Simulation summary

Calculations on Ta3W2C5 (Immm) with MACE-MPA-0 (machine-learned potential) yield a Voigt–Reuss–Hill shear modulus of 168.4 GPa, a VRH Young's modulus of 439.3 GPa, an isotropic Poisson ratio (VRH) of 0.304, a longitudinal wave speed c_L in a polycrystal of 6.371 km/s, a polycrystalline transverse sound velocity of 3.378 km/s and a Debye temperature derived from elastic moduli of 506.6 K.